Computed values

Formula, Symmetry, Theory, Result
Hf(H2PO4)(PO4)·2H2O, P21, r²SCAN+rVV10 shifted to the HSE06 gap, n_b(589 nm) 1.56; n(589 nm) nearly ⊥ ab 1.57; n(589 nm) at 8° from the a axis 1.59
LaTa4O12, Im-3m, r2SCAN, absorptive part of the interband relative permittivity at 0.5 eV 14; absorptive part of the interband relative permittivity at 0.75 eV 2.4; absorptive part of the interband relative permittivity at 1 eV 1.2; absorptive part of the interband relative permittivity at 1.25 eV 0.79; absorptive part of the interband relative permittivity at 1.5 eV 0.25; absorptive part of the interband relative permittivity at 2 eV 0.23
TlAuSnTe2, P2/c, r²SCAN+rVV10, ρλ along the worst axis 488 ×10⁻¹⁶ Ω m²
silver indium telluride, Pna2_1, r²SCAN + spin-orbit coupling, spin-splitting energy ΔE (VB) 0.00 meV; valence-band linear Rashba/Dresselhaus spin-splitting coefficient 0.14 eV Å; conduction-electron spin splitting 0.00 meV; spin-splitting strength α in the conduction band 0.23 eV Å
C6H7N5O4S, P-1, HSE06, computed direct band gap 4.43 eV; computed E_gap with SO coupling 4.43 eV
Al3Ca2Zn2, C2/m, r2SCAN, avg. Bader charge (Ca) 1.31 e; avg. Bader charge (Zn) -1.20 e; avg. Bader charge (Al) -0.07 e
Ca2AgGeSi2, Fmmm, r2SCAN, average Bader volume of Ca 14.4 Å3; average Bader volume of Ag 26.0 Å3; average Bader volume of Ge 27.6 Å3; average Bader volume of Si 24.4 Å3
AsLa8P3Se4, R-3m, r²SCAN+rVV10, formation energy from the elements -2.1 eV/atom